Computed values

PbTe₂(101) surface (space group I4/mcm) / r²SCAN+rVV10 / surface energy γ 0.4 J/m²
Al₇BN₈(010) surface (space group Cm) / r²SCAN / surface energy γ 2.7 J/m²
LaZn₂PN₄(102) surface (space group I4̄2m) / r²SCAN+rVV10 / surface energy γ 1.8 J/m²
thallium tetrachlorogallate (TlGaCl₄) (space group Pnma), (001)-oriented surface / r²SCAN / surface energy γ 0.1 J/m²
Tl₃AlCl₆(110) surface (space group Cmc2₁) / r²SCAN+rVV10 (remark: perhaps lowered by a distortion) / surface energy γ 0.2 J/m²
HoRh₆Ge₄(505̄2) surface (space group P6̄m2) / r²SCAN / surface energy γ 1.8 J/m²
Al2S3 (space group I41/amd), (001) surface / r²SCAN / surface energy γ 0.3 J/m²
holmium monosulfide (HoS) (space group Fm3̄m), (100)-oriented surface / r²SCAN / surface energy γ 0.7 J/m²